Calculated properties

formula & space group & system & experiment & theory & remark & result \\
\hline
Ag$_{10}$InSn & C2/m, #12 & - & - & SCAN+rVV10 & - & average DOS within approximately ±0.4 eV of the Fermi level 0.261 states/eV per atom \\
IrGaO$_{4}$ & Cmmm, #65 & - & - & PBEsol+SOC & - & average DOS within approximately ±0.4 eV of the Fermi level 0.438 states/eV per atom \\
Be2TeO & P-4m2 & - & - & r²SCAN+D3(BJ) & - & average DOS within approximately ±0.4 eV of the Fermi level 0.097 states/eV per atom \\
PdPt$_{3}$Ag$_{2}$Ga$_{2}$ & I4mm, #107 & - & - & AM05 & - & average DOS within approximately ±0.4 eV of the Fermi level 0.260 states/eV per atom \\
ZrTa$_{3}$Ge$_{4}$Te$_{4}$ & I4mm, #107 & - & - & PBEsol & - & average DOS within approximately ±0.4 eV of the Fermi level 0.424 states/eV per atom \\
V$_{2}$Zn$_{3}$ & P-1, #2 & - & - & WC & - & average DOS within approximately ±0.4 eV of the Fermi level 0.686 states/eV per atom; spin polarization near E$_{F}$ -3.13 %; maximum local spin moment 0.278 μB \\
Ga$_{6}$PN$_{3}$Sb$_{2}$ & Cm, #8 & - & - & r2SCAN & - & average DOS within approximately ±0.4 eV of the Fermi level 0.202 states/eV per atom; highest Γ-point phonon frequency of the simulation cell 679.0 cm^-1 \\
Bi4Al3N7 & R3m & - & - & PBEsol & - & average DOS within approximately ±0.4 eV of the Fermi level 0.259 states/eV per atom \\
SrCdCu$_{4}$O$_{6}$ & Pmm2, #25 & biaxially strained by +2.4% in the (001) plane & - & PBEsol & - & average DOS within approximately ±0.4 eV of the Fermi level 0.308 states/eV per atom; strain energy 9.699 meV/atom; ⟨σ$_{∥}$⟩ (tension positive) 5.320 GPa \\
Sr2LaFe3O9 & P-3m1 & - & Sr2LaFe3O9 (phase not stated): ordered moment = 2.8 μB (for Fe, Fe5+ site, charge-ordered state, approximate, neutron diffraction) & r2SCAN & - & average DOS within approximately ±0.4 eV of the Fermi level 0.219 states/eV per atom; spin polarization near E$_{F}$ -10.45 %; maximum local spin moment 3.413 μB \\
MnRu$_{3}$Sn$_{8}$ & P422, #89 & - & - & r2SCAN & - & average DOS within approximately ±0.4 eV of the Fermi level 0.494 states/eV per atom; spin polarization near E$_{F}$ -22.81 %; highest Γ-point phonon frequency of the simulation cell 260.8 cm^-1; maximum local spin moment 3.975 μB \\
SrCa3Ag6Ge2 & R3m & - & - & N12 & doubtful: it relaxed to a cell whose proportions differ from the given one's by over 8% & average DOS within approximately ±0.4 eV of the Fermi level 0.541 states/eV per atom \\
Sr$_{2}$Pd$_{2}$Au$_{2}$Si$_{3}$Ge & C2, #5 & - & - & r²SCAN+SOC & - & average DOS within approximately ±0.4 eV of the Fermi level 0.416 states/eV per atom; excess enthalpy over a mechanical mixture of I-4m2 SrPdAuSi$_{2}$ and I-4m2 SrPdAuGe$_{2}$ -2.857 meV/atom \\
In$_{6}$N$_{3}$PAs$_{2}$ & P31m, #157 & P = 8 GPa & - & PBEsol & - & average DOS within approximately ±0.4 eV of the Fermi level 0.149 states/eV per atom \\
W$_{3}$VGeSi$_{7}$ & P4mm, #99 & - & - & HSE06 & - & average DOS within approximately ±0.4 eV of the Fermi level 0.179 states/eV per atom \\
ScAu$_{4}$ & C2/m, #12 & - & - & HSEsol & - & average DOS within approximately ±0.4 eV of the Fermi level 0.208 states/eV per atom \\